DFT results

compound	system	theory	remark	charge state with the lowest formation energy at every Fermi level in the Si$_{0.75}$Ge$_{0.25}$ gap [e]
In on Si's site with added H near the interface of SiO2 on Si0.75Ge0.25(001) strained to Si	d$_{int}$ = 3.5 Å (in Si$_{0.75}$Ge$_{0.25}$, from interface #1)	HISS	one site in one model; shallow levels aren't counted	0.00